Simulation summary

Al₃Ba₂InO₈ (No. 143)
functional: HSE06
remark: doubtful: it includes the strain energy of another functional's geometry
energy of mixing from BaAl2O4 and BaIn2O4 in the P6322 structure: 8.379 meV/atom